Computed values

NiCu2Al2 (R3m) / SevenNet-l3i5 (machine-learned potential) / elastic constant C44 42.46 GPa / Poisson's ratio (Hill average) 0.360 / longitudinal speed of sound in a polycrystal 5.842 km/s / transverse speed of sound in a polycrystal 2.730 km/s / elastic Debye temperature 391.4 K
Sn2TiBiO6 (Fm-3m, #225) / SevenNet-0 (machine-learned potential) / formation energy -1.49 eV per atom